DFT results

a-MoO3 surface (4.1 OH nm⁻²) representing the native oxide of molybdenum, reaction O-H* + Ru(tmm)(CO)3 → O-Ru(CO)3(tmm·H)* (Ru(tmm)(CO)3 = tricarbonyl(trimethylenemethane)ruthenium) at a full inhibitor layer of ethanol (bound by EtOH + OH* → C2H5O* + H2O; 3.4 per nm²), less one molecule per cell,, surface cell area 1.46 nm², p = 10 Pa
functional: transition-state theory on rev-vdW-DF2//r2SCAN+rVV10
remark: not checked against measurements; a higher saddle may lie on the way; a structure isn't fully relaxed; from a constrained structure, not a true saddle; one patch of a glass that a learned potential made; with estimated vibrations
Arrhenius Ea of the reaction from the adsorbed state at 250 °C: 0.60 eV
decadic logarithm of the rate coefficient in s⁻¹ for reaction out of the adsorbed state at 250 °C: 7.4
log10 of the reverse rate constant in s⁻¹ at 250 °C: 3.5
log10 of forward reaction events per site per second at 250 °C, disregarding the reverse reaction: -1.6

α-cristobalite SiO2(101) with 4.9 single silanols per nm², reaction Mo(CO)6 → Mo(CO)5* + CO, 1.63 nm² cell, gas at 10 Pa
functional: transition-state theory on ωB97M-V//r2SCAN+rVV10
remark: r2SCAN+rVV10 missed its lab check on sticking probabilities
Arrhenius Ea of the reaction from the adsorbed state at 250 °C: 1.31 eV
decadic logarithm of the rate coefficient in s⁻¹ for reaction out of the adsorbed state at 250 °C: 0.4
log10 of the reverse rate constant in s⁻¹ at 250 °C: 5.3
log10 of the reactive sticking probability at 250 °C: -11.8

hydroxylated monoclinic HfO2(-111) slab with a terminal OH density of 2.3 nm⁻² and a bridging OH density of 2.3 nm⁻², reaction O-[C3H9Si]* + MoO2Cl2 → O-MoOCl2(O[C3H9Si])* at a full inhibitor layer of (dimethylamino)trimethylsilane (bound by SiMe3(NMe2) + H* → SiC3H9* + C2H7N; 3.1 per nm²), less one molecule per cell,, surface cell area 1.31 nm², p = 10 Pa
functional: transition-state theory on optB88-vdW//r2SCAN+rVV10
remark: not checked against measurements; a higher saddle may lie on the way; the reference layer relaxed to a lower form; with estimated vibrations
Arrhenius Ea of the reaction from the adsorbed state at 400 °C: 0.80 eV
decadic logarithm of the rate coefficient in s⁻¹ for reaction out of the adsorbed state at 400 °C: 7.2
log10 of the reverse rate constant in s⁻¹ at 400 °C: 6.6
log10 of forward reaction events per site per second at 400 °C, disregarding the reverse reaction: 4.2

clean TiN(100), reaction MoO2Cl2 → MoO2Cl2* (between the inhibitors) at a full inhibitor layer of isopropanol (bound by iPrOH → C3H7O* + ½ H2; 5.0 per nm²), less one molecule per cell,, surface cell area 1.78 nm², p = 10 Pa
functional: transition-state theory on r2SCAN+rVV10
remark: not checked against measurements; a lower path may exist; from a constrained structure, not a true saddle; the top may be a constrained point on the way into the layer; with estimated vibrations
Arrhenius Ea of the reaction from the adsorbed state at 400 °C: 1.27 eV
log10 of the prefactor of the reaction from the adsorbed state in s⁻¹ at 400 °C: 14.8
decadic logarithm of the rate coefficient in s⁻¹ for reaction out of the adsorbed state at 400 °C: 5.4
log10 of the reverse rate constant in s⁻¹ at 400 °C: -9.5
log10 of the reactive sticking probability at 400 °C: -0.1